When BaPdSc4O4(OH)8 (P-1) is calculated with the Bethe-Salpeter equation (on r2SCAN's bands), the lowest singlet exciton binding energy from the Bethe–Salpeter equation is 2.223 eV, the singlet–triplet exchange splitting of the lowest exciton is 466.2 meV, the energy difference ΔE between the first non-dark singlet state and the lowest singlet state is 1959 meV and the first bright exciton energy above S1 is 2054 meV.

We ran r²SCAN on La2Si2P5H (P21) and found that its formation energy is -0.84 eV/atom.

When calcium tantalum oxide (Ca4Ta6O19) (I23) is calculated with HSE06, the static relative permittivity is 36.2.

When lithium vanadium iron silicide (LiVFe2Si2) (P-3m1) is calculated with r²SCAN, the net magnetization is 0.00 μB/atom.